{"formula": "wurtzite AlN with In on 16.7% of the cation sites", "case": "(0001) film at +3% biaxial strain, one quasi-random Al40In8N48 cell", "xc": "DFT (LDA)", "remark": "not checked against measurements", "cell length a [Å]": 3.248, "lattice parameter c [Å]": 4.972}
{"formula": "gas-phase reaction GaH2(NEt2) → GaH(NEt2) + H", "xc": "PBE0-D3(BJ)", "remark": "not checked against measurements", "bond dissociation energy at 298 K (as an enthalpy) [kJ mol⁻¹]": 327.8, "ΔS_rxn at 298 K and 1 bar [J/(mol K)]": 122}
{"formula": "Si (Fd-3m) doped with 1.56 at.% substitutional In (7.7×10²⁰ cm⁻³)", "case": "periodically doped with neutral impurities, r2SCAN cell parameters from before doping, excluding SOC", "xc": "LAK on r2SCAN geometries", "remark": "not checked against measurements", "dopant scattering strength for holes 0.29 eV from the band edge at scattering vector 0.58 Å⁻¹, as rms matrix element times cell volume [eV Å³]": 140}
{"formula": "clean Mo(110)", "case": "C atom (in C10H24MoN3; bonded to N and 3 C; one of 2 alike) of reacted Mo(NtBu)2(NMe2)2 (split into C10H24MoN3 (on Mo) and C2H6N (on Mo)), areal coverage of 0.65 per square nanometer", "xc": "RPBE ΔSCF on r2SCAN+rVV10 geometries", "remark": "not checked against measurements; other products may be lower", "core-level C 1s binding-energy shift (relative to C bonded to N and 3 C in gaseous Mo(NtBu)2(NMe2)2, after adding the adsorbate-free surface's work function) [eV]": -0.31}
{"formula": "single Bi atom on a pristine 2D GaS sheet, one monolayer thick and freestanding", "xc": "rev-vdW-DF2 on r2SCAN+rVV10 geometries", "remark": "not checked against measurements; assumes that the spin changes freely", "trans-sheet penetration energy barrier measured from the as-landed position [eV]": 3.02}
{"formula": "CoSi2", "sg": "Fm-3m", "case": "Cu migration by the vacancy mechanism, on Co's site, paired with a vacancy of Co, rich limits set by the pure elements or spontaneous vacancies, ignoring other compounds", "xc": "RPBE on r2SCAN geometries", "remark": "the same calculation in r2SCAN missed its lab check; an upper bound; diffusion in real samples may be far faster", "diffusion activation energy at the equilibrium vacancy concentration under Co-rich conditions [eV]": 4.50, "diffusion activation energy at the equilibrium vacancy concentration under Si-rich conditions [eV]": 3.26}
{"formula": "an adlayer of CH3O on Al-terminated Al3Ta(110)", "case": "1.4 nm² cell", "xc": "r2SCAN+rVV10//rev-vdW-DF2", "remark": "not checked against measurements; the surface itself rearranges; lies above a mixture of thinner and denser layers in rev-vdW-DF2", "Ē_f per adsorbate (θ = 12.2 nm⁻², zero of energy: CH₄(g), H₂O(g), H₂(g)) [eV]": 0.12}
{"formula": "low-density amorphous InGaZnO₄ (5.24 g/cm³)", "case": "O atom (bonded to 2 In and 2 Zn at 2.00 to 2.35 Å), melt-quench model no. 7, without defects", "xc": "DFT (r2SCAN)", "remark": "such values missed their lab check; a learned potential made the glass; the sign means little, as η is near 1", "¹⁷O QCC (C_Q) [MHz]": -1.72, "asymmetry parameter η of the electric field gradient tensor": 1}
{"formula": "F at the asymmetric 70° grain boundary (10 -6 -4 1)/(8 -6 -2 -9) in hcp Ru", "case": "lowest arrangement found, 7.94 solute atoms per nm²", "xc": "LAK + Landauer transport", "remark": "the same calculation in r2SCAN missed its lab check on pure metals' clean boundaries; the solute changed the boundary's structure; a lower structure may exist", "increase in resistance-area product over the clean boundary [fΩ m²]": 0.414, "ASR (area-specific resistance) [fΩ m²]": 1.18, "1 − T̄ for electrons incident from the (10 6̄ 4̄ 1) grain (T̄ = mean transmission probability) [%]": 62.8, "1 − T̄ for electrons incident from the (8 6̄ 2̄ 9̄) grain (T̄ = mean transmission probability) [%]": 67.3, "Landauer conductance divided by cross-sectional area [×10¹⁵ S/m²]": 0.5519}
{"formula": "water-solvated [WO₂(C₂H₅O₂)(OH)(H₂O)] complex", "case": "octahedral, singlet, ligand bound by 1 alcohol O and 1 alcohol OH, protonated at coordinated alcohol O; ligand, in any protonation state: ethylene glycol", "xc": "B3LYP-D4/C-PCM with 12 explicit outer waters", "mean bond length from W to the ligand's alcohol O [Å]": 1.942, "mean bond length from W to the ligand's alcohol OH [Å]": 2.294, "mean W–oxo bond distance [Å]": 1.758, "mean W–O(hydroxo) distance [Å]": 1.901, "mean bond length ⟨W–Ow⟩ [Å]": 2.270, "number of H-bonds donated by the solute to the outer waters": 4}
{"formula": "bare W(110)", "case": "reaction MoCl5 → MoCl4* + Cl* at a full inhibitor layer of trimethoxy(phenyl)silane (bound by SiPh(OMe)3 → SiC9H13O3* + ½ H2; 1.3 per nm²), less one molecule per cell,, 1.48 nm² cell, gas at 10 Pa", "xc": "transition-state theory on rev-vdW-DF2//r2SCAN+rVV10", "remark": "not checked against measurements; an unconfirmed saddle; other bonds change too; with estimated vibrations", "log10(k_−1/s⁻¹) for the reverse step at 400 °C": 11.8}
{"formula": "otherwise H-covered Si(110)", "case": "band of the Si-H stretch of SiH bonded to three Si (one mode per cell) at the reacting site before the step SiH2Cl* → SiH* + HCl(g) (at two bonded surface atoms (Ge-SiH2Cl and Ge-H)), 1.3 nm² cell", "xc": "r2SCAN+rVV10", "harmonic frequency ω [cm-1]": 2133, "anharmonic frequency (Morse estimate) [cm-1]": 2053, "harmonic wavenumber after deuteration (H → D) [cm-1]": 1534}
{"formula": "isolated neutral In–Te atom pair", "case": "lowest-lying state found, taken as positive with the positive pole at Te", "xc": "scalar-relativistic r2SCAN", "dipole moment at a separation of 1.4 Å [D]": 0.15, "dipole moment at a separation of 1.5 Å [D]": -0.11, "dipole moment at a separation of 1.6 Å [D]": -0.38, "dipole moment at a separation of 1.8 Å [D]": -0.94, "dipole moment at a separation of 2 Å [D]": -1.54, "dipole moment at a separation of 2.2 Å [D]": -2.17}
{"formula": "reaction PF₄(g) + e⁻ → PF₃⁻(g) + F(g)", "xc": "ωB97M-V//ωB97X-D3(BJ)", "remark": "not checked against measurements", "thermochemical threshold at 0 K [eV]": 2.66}
{"formula": "monoclinic (P21/c) ZrO2 with Ca on 3.12% of the cation sites and Mo on 3.12% of the cation sites", "case": "stress-free, one quasi-random Zr30CaMoO64 cell", "xc": "hybrid DFT (HSE06)", "remark": "not checked against measurements", "smallest of the three pseudocubic lattice parameters [Å]": 5.155, "intermediate pseudo-cubic cell parameter [Å]": 5.196, "largest of the three pseudocubic cell lengths [Å]": 5.332}
{"formula": "Ga-doped wurtzite AlN with Ga on 50% of cation sites", "case": "σ = 0, single SQS configuration, Al₂₄Ga₂₄N₄₈", "xc": "r2SCAN+rVV10", "mean Bader charge on Al atoms [e]": 2.50, "mean Bader charge on Ga atoms [e]": 1.66, "mean Bader charge on N atoms [e]": -2.08}
{"formula": "gaseous WCl3(NH2)⁻", "case": "quartet, anion of: amidotrichlorotungsten", "xc": "ωB97X-D3(BJ)", "shortest centre–ligand W–Cl bond distance [Å]": 2.362, "longest W–Cl distance from the central atom to a ligand [Å]": 2.406, "r(W-N) [Å]": 1.945, "smallest Cl–W–Cl bond angle [deg]": 94, "largest chlorine–tungsten–chlorine bond angle [deg]": 165, "smallest chlorine–tungsten–nitrogen angle [deg]": 90}
{"formula": "amorphous SiO₂ with 4.1 OH/nm²", "case": "reaction O-H* + SiMe3(NEt2) → O-SiMe2(NEt2)* + CH4 (first ligand exchange), 1.45 nm² surface cell", "xc": "transition-state theory on ωB97M-V//r2SCAN+rVV10 with a CCSD(T) cluster correction", "remark": "r2SCAN+rVV10 missed its lab check on barriers; one patch of a glass that a learned potential made", "lg(k/s⁻¹), adsorbed state → TS, at 100 °C": -9.5, "lg(k/s⁻¹), adsorbed state → TS, at 200 °C": -4.8, "lg(k/s⁻¹), adsorbed state → TS, at 300 °C": -1.7, "lg(k/s⁻¹), adsorbed state → TS, at 400 °C": 0.4}
{"formula": "CH₃F adsorbed on the Ir (211) facet", "xc": "rev-vdW-DF2", "intramolecular C–H bond length of the adsorbed species [Å]": 1.10, "intramolecular C–F bond length of the adsorbed species [Å]": 1.43}
{"formula": "amorphous Si3N4 with 4.3 NH2 and 4.3 NH per nm²", "case": "N atom (bonded to 2 C and Ti, and to Si of the surface) of intact adsorbed Ti(NMe2)4, coverage 0.86 per nm²", "xc": "r2SCAN ΔSCF on r2SCAN+rVV10 geometries", "remark": "not checked against measurements; one small patch, and a learned potential made the glass; the surface is metastable, as it has a lower form; partly dissociated, with a bond stretched by over 18%; a bond of the surface opens", "N 1s core-level shift (CLS) referenced to N bonded to 2 C and Ti in a free Ti(NMe2)4 molecule [eV]": 0.58, "initial-state part of the N 1s shift (relative to N bonded to 2 C and Ti in gaseous Ti(NMe2)4) [eV]": 1.41, "final-state (screening) part of the N 1s shift (relative to N bonded to 2 C and Ti in gaseous Ti(NMe2)4) [eV]": -0.83}
{"formula": "orthorhombic titanium disilicide (TiSi₂)", "sg": "Fddd", "case": "B on the Si site, axes labelled so that c > b > a", "xc": "r2SCAN + defect scattering theory", "remark": "not checked against measurements; another form has nearly the same energy", "direction-averaged residual resistivity per atomic percent in the dilute limit [μΩ cm per at.%]": 1.39, "Δρ0,a/c in the dilute limit [μΩ cm per at.%]": 1.29, "dilute-limit defect resistivity per at.% for current along b [μΩ cm per at.%]": 1.32, "c-axis residual resistivity per atomic percent in the dilute limit [μΩ cm per at.%]": 1.56}
{"formula": "clean Cu(111)", "case": "reaction [C2H3O2]* + HfCl4 → Cl* + [C2H3O2]HfCl3* at a full inhibitor layer of acetic acid (bound by AcOH → C2H3O2* + ½ H2; 6.7 per nm²), cell footprint 1.48 nm², gas pressure set to 10 Pa", "xc": "transition-state theory on optB88-vdW//r2SCAN+rVV10", "remark": "not checked against measurements; with estimated vibrations", "log10 of the rate constant from the adsorbed state in s⁻¹ at 250 °C": 7.8}
{"formula": "gaseous trichloro(propyl)silane (Si(nPr)Cl3)", "case": "Si atom (bonded to C and 3 Cl), gas phase, single molecule", "xc": "PBEsol ΔSCF on r2SCAN+rVV10 geometries", "binding energy Eb of the silicon 2p3/2 level with respect to the vacuum level on a scale anchored to one measured peak [eV]": 108.76, "Si 2p3/2 core-level shift with respect to Si bound to 4 H atoms in gaseous SiH₄ [eV]": 1.66}
{"formula": "ScF3(100) at its fivefold site", "case": "reaction Sc* + 3 F* + SiI4(g) → Sc vacancy + ScF2I(g) + SiFI3(g) at a top Sc atom (originally bonded to 5 F), 1.62 nm² cell", "xc": "RPBE//r2SCAN+rVV10", "remark": "r2SCAN+rVV10 missed its lab check on which materials etch; the vacancy's form may be peculiar to r2SCAN+rVV10", "ΔE_rxn per atom removed (overall reaction) [eV]": 4.36}